Computed values

## 2×1-reconstructed (100) face of silicon with each row consisting of identically oriented NH<sub>2</sub>–Si–Si–H dimers, loss peak (mostly the symmetric N-H stretch of NH2 bonded to Si) in the infrared difference spectrum (after less before, reacting groups only, field normal to the surface, 20 cm-1 line width) of the step N-H* + SiMe3(NMe2) → N-SiMe3* + HNMe2, 1.2 nm² cell
r2SCAN+rVV10 results
remark: not checked against measurements; the product may have lower forms
per-cell reduction in infrared intensity I<sub>IR</sub>, from peak height as a single-line equivalent: 6.7 km/mol